crystal & space group & theory & remark & ΔE_mix vs. I4/mmm VPt3 and I4/mmm VFe3 [meV atom⁻¹] \\
\hline
V2Fe5Pt & C222, orthorhombic & SCAN+rVV10 & doubtful: it includes the strain energy of another functional's geometry & -48.21 \\